H₃CO–Si–CH₂–Si(O)–NH₂ surface dimer under −1% strain | VASP (PBE, half hole) | O 1s shift: 0.18 eV | N 1s shift: 0.18 eV | Si 2p shift of the left atom: 1.23 eV | Si 2p shift of the right atom: 1.30 eV
HO–Si(O)(O)–Si–NH2 dimers at +0.5% strain | VASP (PBE, half hole) | O 1s shift: 0.81 eV | Si 2p shift of the left atom: 2.78 eV | Si 2p shift of the right atom: 0.84 eV
dimer reconstruction with HO–Si–CH₂–Si(O)–OH units | VASP (PBE, initial state) | O 1s shift: -0.40 eV | Si 2p shift of the left atom: 0.31 eV | Si 2p shift of the right atom: 0.56 eV
Si–Si(O) dimer bearing HO– (left) and –OH (right) groups and subjected to +0.5% strain | VASP (PBE, initial state) | O 1s shift: -0.27 eV | Si 2p shift of the right atom: 0.51 eV